Calculated properties

crystal  symmetry  system  theory  remark  result
reaction Ru(EtCp)(dmpd)* → Ru(cyclo[C(CHCH3)CHCHCHCH])(dmpd)* + H* on Ru(0001) precovered with 7.5 CO per nm²  -  1.59 nm² cell, dmpd: 2,4-dimethylpentadienyl  RPBE//rev-vdW-DF2  the reactant is unbound in this method, so this means little  activation barrier relative to the adsorbed reactant 0.47 eV
amorphous Ga-Zn-O with Ga:Zn = 2:1  -  O atom (bonded to 2 Ga and 1 Zn; 3.53 Å from the defect) at interstitial H (charge -1; as a hydroxyl; nearest metals Ga at 2.4 Å, Zn at 2.6 Å, Zn at 2.7 Å, Zn at 3.1 Å and Ga at 3.2 Å)  r2SCAN  such values missed their lab check; a learned potential made the glass; metals trap two of the electrons  ¹⁷O quadrupolar coupling constant C_Q 6.03 MHz; quadrupolar asymmetry parameter ηQ 0.38
In2O3 in the amorphous phase  -  In atom (bonded to 6 O at 2.10 to 2.24 Å), non-defective cell, melt-quench realization 7  r2SCAN  such values missed their lab check, which had only other elements; a learned potential made the glass  ¹¹⁵In C_Q -133 MHz; quadrupolar asymmetry parameter ηQ 0.79
monoclinic zirconia  -  zirconium-site technetium, total magnetic moment 2 μB for q = +1 and 3 μB for q = 0  HISS  the host also self-traps holes; from an extrapolated curve; such barriers missed their lab check, and real ones can be far lower  ΔEb for hole capture, q = 0 (classical, from potential energy curves along the configuration coordinate) 0.17 eV
hafnon (hafnium silicate)  -  hafnium-site cobalt, charge +1, spin 3, about C1 symmetry, nucleus: O with 1 Si at 1.63 Å, 1 Co at 1.97 Å and 1 Hf at 2.25 Å, 1.97 Å from the atom with the most spin  r2SCAN on HSE06 geometries  a lower, rearranged state exists; the ground state is unsure; in a test radical the isotropic part was over 25% off the all-electron value  ¹⁷O isotropic hyperfine coupling constant -14.0 MHz; electron–nuclear dipolar coupling constant T for ¹⁷O (A∥ = A_iso + 2T) 2.36 MHz
Ca at the Σ7 (321)[-111] symmetric tilt grain boundary in bcc Mo  -  1 solute atom per 0.93 nm²  RPBE  only its sign in r2SCAN was checked against measurements  Δ(2γ_int) per solute atom in the Rice-Wang model, solute at its most stable site on either fracture surface (negative = embrittling) -2.48 eV
Si(110), with one H on each top Si atom, then modified (added HCl: 3.2 per nm²)  -  recoil ejection of H from the surface, kick along the outward normal to the H atom, which has 1 H-Si bond to the surface and lies 0.97 Å below the highest atom, 1.25 nm² cell at 0 K  r2SCAN molecular dynamics  not checked against measurements  estimated outward kinetic energy of the ejected H atom after a recoil of 4.168 eV 0.12 eV; estimated outward kinetic energy of the ejected H atom after a recoil of 5.515 eV 1.59 eV
O incorporated interstitially just under the mixed Si–Ti termination of Ti5Si3(0001)  -  2.1 O/nm², most stable site at a depth of 2.15–4.3 Å  rev-vdW-DF2  -  ν_min(O) (lowest of 3 modes, fixed host) 386 cm⁻¹; middle of the three vibrational frequencies of O (host atoms fixed) 399 cm⁻¹; largest of the three oxygen vibration frequencies in the rigid-lattice approximation 400 cm⁻¹
β-Si3N4(10-10) with 4.5 NH2 and 4.5 NH per nm²  -  etch step (*N)2Si(OH)2 + H2O(g) + H2O(g) → (*N)Si(OH)3 + *NH + H2O(g) (H2O breaking the Si-N back bond, with a second H2O as the proton's relay; once the site has reacted with 1 H2O), 1.32 nm² cell  HSE06-D3(BJ)//r2SCAN+rVV10 with a CCSD(T) cluster correction  not checked against measurements; a better way to the gas may need less  desorption energy of the gas-phase product 0.45 eV
N2 adsorbed on hydroxylated monoclinic HfO2(001), with 7.6 bridging OH per nm²  -  coverage 0.95 per nm², intact  r2SCAN+rVV10  -  slab deformation energy 0.04 eV; distortion energy of the adsorbate, E_dist,ads 0.00 eV; interaction term of the adsorption energy, with adsorbate and surface in their deformed geometries -0.29 eV; adsorption energy contribution from nonlocal vdW correlation -0.14 eV; ΔZPE of adsorption 0.03 eV; highest harmonic wavenumber of the adsorbate 2424 cm⁻¹
gaseous V(vinyl)4⁻  -  triplet, anion of: tetravinylvanadium  ωB97X-D3(BJ)  -  Hirshfeld charge q(V) 0.35 e; Hirshfeld charge on each vinyl ligand -0.34 e; Hirshfeld spin population on the V atom 1.83; Hirshfeld spin population on each vinyl ligand 0.04
the gas-phase dissociative ionization e⁻ + ScCl2(NMe2) → ScCl2 + NMe2⁺ (rearranged) + 2 e⁻  -  -  r2SCAN-D4//ωB97X-D3(BJ)  not checked against measurements  Eth (thermochemical, 0 K) 9.81 eV
InGaZnO4 in the amorphous phase  -  O atom (bonded to 1 In, 1 Ga and 1 Zn; 2.66 Å from the defect) at an O vacancy (charge +2; the missing O was bonded to 1 In and 2 Zn; nearest metals Zn at 2.0 Å, In at 2.2 Å, Zn at 2.4 Å, Ga at 2.7 Å and Ga at 2.7 Å)  r2SCAN  not checked against measurements; a learned potential made the glass; without the cell's charged background, about 0.2 eV higher per unit of positive charge; with the core hole its sign may differ  O 1s XPS binding energy shift (initial-state approximation) referenced to the mean of all O sites in the defect-free film 0.24 eV; O 1s binding energy shift without final-state effects, relative to the same atom in the absence of the defect 0.28 eV
interstitial Pt in amorphous Ru80P20  -  relaxed from the largest voids, site-averaged  RPBE on r2SCAN geometries  the same calculation in r2SCAN missed its lab check; a learned potential made the glass; single hops understate the barrier to diffusion  lowest single-hop migration barrier 1.21 eV
cubic trinickel silicide  Pm-3m  silicon-site silver, chemical potentials bounded by the elemental phases or spontaneous vacancy formation, competing compounds not considered  r2SCAN  not checked against measurements  dissolution energy of Ag from bulk Ag (Ni-rich) 1.68 eV; dissolution energy of Ag from bulk Ag (Si-rich) 3.42 eV
diamond(111), with one H on each top C atom, after replacing 1.1 H per nm² by Cl  -  0.88 nm² cell  r2SCAN+rVV10  this method missed its lab check on level shifts  vacuum level shift relative to the unmodified surface, referenced to the electrostatic potential deep in the slab 0.46 eV
orthorhombic Al3Ni5  Cmmm  rearranged defect that started as N on the Al site, initially on the 4j Al site, setting with a < b  r2SCAN + defect scattering theory  not checked against measurements; a host atom left its site as it relaxed  orientationally averaged specific residual resistivity (dilute limit) 50.0 μΩ cm per at.%; Δρ0,a/c in the dilute limit 38.9 μΩ cm per at.%; dρ_0,b/dc (c → 0) 75.8 μΩ cm per at.%; residual resistivity increase per at.% of defects along [001], dilute limit 35.4 μΩ cm per at.%
6L MoS2 with AbA/CaC/BcB/CaC/AbA/BcB stacking  -  site order: bottom to top, uppercase = anion  rev-vdW-DF2  not checked against measurements  VBM relative to the vacuum level above -5.618 eV; conduction-band minimum (CBM) measured from the upper-surface vacuum level -4.722 eV
Mo monomer on Cu(100) with a quarter of the first-layer atoms replaced by W  -  -  r2SCAN+rVV10  this method missed its lab check on metal adatoms; the adatom is metastable, as it's lower once it enters or rearranges the surface; the adatom is partly embedded, or the surface buckles under it; the added element's arrangement is assumed  adatom binding energy relative to the free atom (negative = bound) -5.062 eV
wurtzite ZnO  P63mc  Tc on Zn's site, charge +3, spin 1, about C3v symmetry, nucleus: Zn with 4 O at 1.90 to 2.24 Å, 3.11 Å from the atom with the most spin, mean of 3 alike  r2SCAN on HSE06 geometries  -  ⁶⁷Zn quadrupolar coupling constant CQ 44.8 MHz; integrated spin magnetization in the atom's Voronoi volume 0.010 electrons
interstitial H near the interface of amorphous HfO2 on monolayer WSe2  -  5.6 Å into the amorphous HfO2 from interface 2, bonded to 1 O at charge +1, bonded to 3 Hf at charge -1  HSE06+D3(BJ)  one site in one model; one charge is only metastable; this method missed its lab check  +1/0 transition energy above the valence-band top of single-layer WSe2 3.49 eV; (+1/0) charge transition level relative to the monolayer WSe2 CBM, measured downward -1.74 eV; (+1/0) charge transition level above the VBM of amorphous HfO2 5.80 eV; CTL (+1/0) depth below the a-HfO2 CBM -0.24 eV; 0/-1 transition energy above the valence-band top of single-layer WSe2 -0.25 eV; (0/-1) charge transition level relative to the monolayer WSe2 CBM, measured downward 2.00 eV
polar orthorhombic (Pca21) Hf0.5Zr0.5O2 with Sr on 6.25% of the cation sites and compensating vacancies on 3.12% of the O sites  -  (111) layer, -2% biaxial strain, one quasi-random Hf15Zr15Sr2O62 structure, lowest polarization-inversion path found with no constraint on the path, 32 formula units  r2SCAN+rVV10  not checked against measurements; the path passes a structure below both polar states  polarization reversal barrier 20.2 meV per formula unit
the reaction Hf(N(CH3)2)4(NH2)* → Hf(N(CH3)2)4* + NH2* on Hf/N-terminated HfN(100)  -  -  r2SCAN+rVV10//rev-vdW-DF2  the same calculation in rev-vdW-DF2 missed its lab check  activation barrier relative to the adsorbed reactant 1.13 eV
amorphous Ga-Zn-O with Ga:Zn = 1:5  -  Zn atom (bonded to 4 O; 2.93 Å from the defect) at interstitial H (charge -1; as a hydroxyl; nearest metals Zn at 2.3 Å, Zn at 2.4 Å, Zn at 2.5 Å, Ga at 2.5 Å and Zn at 2.7 Å)  HSE06 on r2SCAN geometries  such values missed their lab check; a learned potential made the glass; metals trap two of the electrons, and in HSE06 such forms are almost never as stable as charge +1; includes a lasting rearrangement of the glass  ⁶⁷Zn quadrupolar coupling constant C_Q 21.8 MHz